Simulation summary

According to rev-vdW-DF2, Hf<sub>3</sub>TiS<sub>5</sub>Se<sub>3</sub> [P3m1, #156] has a density of states within about 0.4 eV of the Fermi energy of 0.172 states/eV per atom.